When a freestanding (001)-oriented monoclinic HfO₂ (P21/c) thin film with a thickness of 6 cation layers (unpassivated slab, 2×1 in-plane supercell, 2 Sc in place of Hf and 1 missing O per 53 Å², dopants in the second cation plane) is calculated with PBEsol on r2SCAN+rVV10 geometries (remark: not checked against measurements), the E_sol(Sc), bixbyite Sc₂O₃ consumed, monoclinic HfO₂ released is 0.605 eV per Sc and the ΔE_vac(doped) − ΔE_vac(undoped) with ΔE_vac taken as dopant-side face minus far face is -0.39 eV.

We ran r2SCAN + T-matrix and Boltzmann transport on a substitutional W impurity at the Al site in aluminum antimonide (AlSb) (net charge: +1, unpaired electrons: 2, free-carrier scattering omitted) (remark: this method missed its lab check on dopants that give free carriers; the defect's scattering is probably a little low; leaves out scattering by the defect's spin or reorientation) and found that its κ_lat(300 K) at a defect concentration of 1×10¹⁷ cm⁻³ is 62.6 W m-1 K-1, its phonon heat conductivity for 1 × 10¹⁸ defects per cubic centimetre at 300 K is 60.7 W m-1 K-1, its lattice heat conductivity for 1 × 10¹⁹ defects per cubic centimeter at 300 K is 48.5 W m-1 K-1, its kph (300 K, defect conc. 1e20 cm⁻³) is 22.5 W m-1 K-1 and its lattice thermal conductivity at 300 K for a defect concentration of 1 × 10²¹ cm⁻³ is 7.24 W m-1 K-1.